Q: What does rev-vdW-DF2 give for AlH2(dmap) adsorbed on Al/Ni-terminated NiAl(110) (dmap: 1-dimethylamino-2-propoxide)?
A: The shortest bond from adsorbate Al to surface Ni is 2.40 Å, the shortest bond from adsorbate Al to surface Al is 2.84 Å, the shortest bond from adsorbate O to surface Al is 1.93 Å, the shortest bond from adsorbate H to surface Ni is 1.56 Å, the longest C-C bond length within the adsorbate is 1.53 Å and the Al-O bond length within the adsorbate is 1.84 Å.